Calculations on BaCd2 (space group Imma, #74) with isotropic Eliashberg theory in PBEsol yield a superconducting transition temperature from isotropic Eliashberg theory of 0.1 K.
Calculations on La2TlH2 (space group I4/mmm, #139) with isotropic Eliashberg theory in r2SCAN yield a superconducting transition temperature from isotropic Eliashberg theory of 0.4 K.